Simulation summary

Crystal, Symmetry, Theory, Electron density of states mass [m_e], Effective density of conduction states at 300 K [per cm³], Distance to the next conduction band [eV], Hole mass [m_e], Hole density of states mass [m_e], Effective density of valence states at 300 K [per cm³]
orthorhombic Fr2PtP2, "Cmcm, #63", r2SCAN+rVV10, 1.5, 4.8e+19, 0.41, 0.94, 3.2, 1.4e+20